PET-OMat-S (machine-learned potential) run on RhIrCs4Br10 [No. 139] (remark: doubtful: the cell and its end members may not have kept one structure) finished: energy of mixing from Cs2RhBr5 and Cs2IrBr5 in the P4/mmm structure = -1.465 meV/atom